[r2SCAN ΔSCF on r2SCAN+rVV10 geometries] unpassivated silicon (100) in the p(2×2) tilted-dimer structure, Si atom (bonded to 3 Cl and Si) of intact adsorbed Si2Cl6, coverage = 0.85/nm2 (remark: not checked against measurements; at best metastable, as a reacted form is lower): initial-state contribution to the Si 2p3/2 core-level shift relative to Si bonded to 3 Cl and Si in gas-phase Si2Cl6 = -0.43 eV
[r2SCAN ΔSCF on r2SCAN+rVV10 geometries] clean TiN(100), Si atom (bonded to 2 N and 2 C) of intact adsorbed SiMe2(NMe2)2, coverage = 0.86/nm2 (remark: not checked against measurements): initial-state part of the Si 2p3/2 shift (relative to Si bonded to 2 N and 2 C in gaseous SiMe2(NMe2)2, after adding the adsorbate-free surface's work function) = 1.62 eV